DFT results

[HSE12] HfTiInN (P-3m1), (11-20) surface, 7.9 Å film: calculated band gap = 0.00 eV
[r²SCAN] AgAuTe (C2/m) (remark: doubtful: it relaxed to a cell whose proportions differ from the given one's by over 8%): density of states within about 0.4 eV of the Fermi level = 0.139 states/eV per atom
[HISS] TaWReS6, Cl substituting for S (next to 1 Re and 2 W) in a sheet, 1 in 30 (remark: doubtful): ionization potential = 5.96 eV
[r²SCAN] Ba3Zr2PbO9 (P-3m1) (remark: doubtful): hole mass (harmonic mean over directions) = 1.259 m_e
[PBEsol] NbAu2 (P6/mmm), V substituting for Nb, 1 in 9: density of states within about 0.4 eV of the Fermi level = 0.419 states/eV per atom, spin polarisation near the Fermi level = 9.28 %, largest spin moment on one atom = 0.716 μB
[MVS] cubic BaMoO3, K on the Ba site (KBa), K doping level: 25%: density of states within about 0.4 eV of the Fermi level = 0.365 states/eV per atom
[PBEsol] Hf2Ti2SnS10, As on the S site (AsS) (next to 1 Sn and 2 Ti) in a sheet, 1 of 30 replaced: calculated gap between filled and empty levels = 0.000 eV
[PET-OMAD-S (machine-learned potential)] Pd8Zn2P (P4/mmm), Hg on the Zn site (HgZn), 1 of 8 replaced: substitution energy = 0.70 eV
[r²SCAN] Mn3CrPt12 (Im-3m): orbital moment of the most magnetic element = 0.011 μB, energy of mixing from MnPt3 and CrPt3 in the Pm-3m structure = 4.018 meV/atom, Poisson's ratio (Hill average) = 0.319, longitudinal speed of sound in a polycrystal = 4.465 km/s, transverse speed of sound in a polycrystal = 2.304 km/s, elastic Debye temperature = 312.0 K
[r2SCAN+SOC] HfNbN2 (P-6m2), neutral Nb on the Hf site (NbHf) (site 1 of 2), calculated in a cell of 48 atoms: density of states within about 0.4 eV of the Fermi level = 0.279 states/eV per atom
[r2SCAN+rVV10] Zr3GeO8 (I-42m), Co on the Ge site (CoGe), 1 of 4 replaced: net spin moment of the cell = 5 μB, largest spin moment on one atom = 3.155 μB
[r²SCAN] Zr2TaMoC4 (P1), neutral Ta on the Mo site (TaMo), pure-element reservoirs, 32-atom supercell: defect formation energy = -1.81 eV
[HISS] Co2Al3Si (Fd-3m), Pd on the Co site (PdCo), 1 of 8 replaced: density of states within about 0.4 eV of the Fermi level = 0.281 states/eV per atom
[PBEsol] Sc5C (R-3m), (11-20) face, 8.1 Å thin film: work function = 3.13 eV
[PET-MAD-S 1.6 (machine-learned potential)] Sr6PtBi2 (P-62m), neutral vacancy on the Sr sublattice (VSr) (11-fold site), pure-element reservoirs, 27-atom supercell: defect formation energy = 1.20 eV
[r²SCAN] TiNb10 (C2/m), (001) face, 18.5 Å thin film: mean distance to the nearest neighbour = 2.748 Å, distance between the film's outermost nuclei = 17.56 Å, shortest distance between two atoms = 2.596 Å
[TASK] MgZnO2 (P-421m), neutral vacancy on the Zn sublattice (VZn) (site 1 of 2), calculated in a cell of 32 atoms: net spin moment of the cell = 1.993 μB, largest spin moment on one atom = 0.440 μB
[PET-OMAD-S (machine-learned potential)] CdHg3Mg4S2Se6 (Cm): volume = 26.5 Å³ per atom
[OFR2] MgTiPt6 (P4/mmm), neutral vacancy on the Ti sublattice (VTi), calculated in a cell of 32 atoms: density of states within about 0.4 eV of the Fermi level = 0.736 states/eV per atom
[HSE06] La3GeN, (100) slab, ~10 Å thick, indexed on the ordered crystal's axes: calculated band gap = 0.00 eV
[r²SCAN] KLiTiCrSe4 (P2/m) (remark: doubtful: the run may have ended in a false, metastable or unconverged electronic or spin state): density of states within about 0.4 eV of the Fermi level = 0.319 states/eV per atom, spin polarisation near the Fermi level = 99.19 %
[r²SCAN] In3Al5PAs7 (R3m), neutral vacancy on the Al sublattice (VAl) (site 5 of 5), calculated in a cell of 48 atoms (remark: doubtful: the moment doesn't fit the electron count, so bands are partly filled on this k-mesh): net spin moment of the cell = 2.123 μB, largest spin moment on one atom = 0.321 μB
[HSE06] ullmannite-type IrSbS, P on the S site (PS), 1 of 8 replaced: calculated widest gap near the Fermi level = 1.851 eV, calculated gap between filled and empty levels = 0.000 eV
[vdW-DF-C09] HfPt2Si2 (I4/mmm), (100) face, 5.9 Å thin film: density of states within about 0.2 eV of the Fermi level = 0.644 states/eV per atom